Within DFT (PBEsol), LiI (space group No. 225) is found to have a bulk modulus of 23 GPa. Experiment gives it a bulk modulus of 18.83 GPa (rock salt, single crystal, from stiffness constants).

Within PET-MAD-S 1.6 (machine-learned potential), BiScInN₃ (space group No. 107) is found to have a bulk modulus of 125 GPa.

AgMo3 (space group P4/mmm) was studied in DFT (PBEsol), where its bulk modulus equals 209 GPa.

Within DFT (PBEsol), Co₂ZrSi₂ (space group No. 139) (pressurized to 5 GPa) is found to have a bulk modulus of 222 GPa.